DFT results

We ran HSE06 on Cu2ScAlCl8 [C2] (remark: doubtful: it includes the strain energy of another functional's geometry) and found that its mixing energy relative to CuScCl4 and CuAlCl4 in the I-4 structure is 1.242 meV per atom.